{"compound": "Ta9O21(AsO4)", "space_group": "I-4", "method": "r²SCAN", "modulus of rigidity [GPa]": 86, "elastic modulus (E) [GPa]": 224}
{"compound": "SnSi10N12", "space_group": "#217", "method": "r²SCAN", "modulus of rigidity [GPa]": 113, "elastic modulus (E) [GPa]": 284}
{"compound": "delafossite CuRhO2", "space_group": "R-3m", "method": "r²SCAN", "modulus of rigidity [GPa]": 49, "elastic modulus (E) [GPa]": 134}
{"compound": "magnesium orthotellurate", "space_group": "#146", "method": "r²SCAN", "modulus of rigidity [GPa]": 88, "elastic modulus (E) [GPa]": 220}